DFT results

PtSiCSn (P3m1) (+1.5% biaxial strain in the (0001) plane, other dimensions held) was studied in rev-vdW-DF2, where its density of states N(E) averaged over approximately E_F ± 0.2 eV equals 0.333 states/eV per atom, its E_strain equals 4.923 meV per atom and its mean in-plane stress σ_∥ (positive = tensile) equals 3.175 GPa. Within PBE+D3(BJ), ordered In0.25Ga0.75Se0.75S0.25 (P3m1) (+4.5% uniaxial strain along [1-100]) is found to have an atomic volume of 25.3 Å³/atom.